[r²SCAN+rVV10] single platinum atom on the (110) face of tungsten: nearest W neighbor distance in the transition-state geometry of the most favorable hop = 2.46 Å, saddle-point height over the outermost atom of the clean surface, lowest-energy hopping path = 2.00 Å, Bader charge at the transition state for the most favourable hop = -0.76 e, absolute Hirshfeld spin moment of the adatom at the saddle point of the easiest hop = 0.00 Bohr magnetons
[r2SCAN] amorphous In-Ga-Zn oxide (In:Ga:Zn = 5:1:3), O atom (bonded to 1 In, 1 Ga and 1 Zn; 3.44 Å from the defect) at interstitial H (charge -1; as H on metal; nearest metals Zn at 1.7 Å, Zn at 1.8 Å, Zn at 1.9 Å, In at 3.3 Å and In at 3.3 Å) (remark: not checked against measurements; a learned potential made the glass; usually not the lowest form at this charge; without the cell's charged background, about 0.2 eV higher per unit of positive charge; with the core hole its sign may differ): O 1s XPS binding energy shift (initial-state approximation) referenced to the mean of all O sites in the defect-free film = -0.55 eV, initial-state O 1s core-level binding energy shift relative to the same atom in the defect-free structure = 0.09 eV